First-principles data

We ran r2SCAN+SOC on holes in La3MgAlS7 (P63) and found that its Seebeck coefficient at 900 K (doping 1e+18 per cm³) is 711 μV/K, its Seebeck coefficient at 900 K (doping 1e+19 per cm³) is 513 μV/K, its Seebeck coefficient at 900 K (doping 1e+20 per cm³) is 317 μV/K and its Seebeck coefficient at 900 K (doping 1e+21 per cm³) is 137 μV/K. When n-type carriers in LaInTeO6 (P-31c) is calculated with HSE06+SOC, the Seebeck coefficient at 900 K (doping 1e+18 per cm³) is -541 μV/K, the Seebeck coefficient at 900 K (doping 1e+19 per cm³) is -344 μV/K and the Seebeck coefficient at 900 K (doping 1e+20 per cm³) is -163 μV/K. We ran r2SCAN+SOC on holes in Y3Rh9Sn3Si2 (P-62m) (remark: The undoped crystal's own electrons and holes change the coefficient by 10 μV/K or more up to 10²¹ per cm³ at 300 K, up to 10²¹ at 600 K and up to 10²¹ at 900 K, and the second set's often at heavier doping and lower temperature too. Those values, of which some even have their sign reversed, hang on the overlap, and on giving electrons and holes the same relaxation time. HSE06 gives these bands no gap) and found that its Seebeck coefficient at 900 K (doping 1e+18 per cm³) is -12 μV/K, its Seebeck coefficient at 900 K (doping 1e+19 per cm³) is -12 μV/K, its Seebeck coefficient at 900 K (doping 1e+20 per cm³) is -10 μV/K and its Seebeck coefficient at 900 K (doping 1e+21 per cm³) is 8 μV/K. When n-type carriers in Ba2ZnSbP (P21/m) is calculated with HSE06+SOC, the Seebeck coefficient at 900 K (doping 1e+18 per cm³) is -449 μV/K, the Seebeck coefficient at 900 K (doping 1e+19 per cm³) is -500 μV/K, the Seebeck coefficient at 900 K (doping 1e+20 per cm³) is -307 μV/K and the Seebeck coefficient at 900 K (doping 1e+21 per cm³) is -121 μV/K. We ran HSE06+SOC on holes in Ca2GaGeN (P21/m) and found that its Seebeck coefficient at 900 K (doping 1e+18 per cm³) is 177 μV/K, its Seebeck coefficient at 900 K (doping 1e+19 per cm³) is 250 μV/K and its Seebeck coefficient at 900 K (doping 1e+20 per cm³) is 177 μV/K. When electrons in K2NaGaAs2 (Ibam) is calculated with r2SCAN+SOC, the Seebeck coefficient at 900 K (doping 1e+18 per cm³) is -707 μV/K, the Seebeck coefficient at 900 K (doping 1e+19 per cm³) is -510 μV/K, the Seebeck coefficient at 900 K (doping 1e+20 per cm³) is -321 μV/K and the Seebeck coefficient at 900 K (doping 1e+21 per cm³) is -153 μV/K. When n-type carriers in BaZrO3 (R-3c) is calculated with HSE06+SOC, the Seebeck coefficient at 900 K (doping 1e+18 per cm³) is -689 μV/K, the Seebeck coefficient at 900 K (doping 1e+19 per cm³) is -491 μV/K, the Seebeck coefficient at 900 K (doping 1e+20 per cm³) is -297 μV/K and the Seebeck coefficient at 900 K (doping 1e+21 per cm³) is -129 μV/K. We ran r2SCAN+SOC on n-type carriers in Bi12SnO20 (I23) and found that its Seebeck coefficient at 900 K (doping 1e+18 per cm³) is -681 μV/K, its Seebeck coefficient at 900 K (doping 1e+19 per cm³) is -483 μV/K, its Seebeck coefficient at 900 K (doping 1e+20 per cm³) is -287 μV/K and its Seebeck coefficient at 900 K (doping 1e+21 per cm³) is -107 μV/K.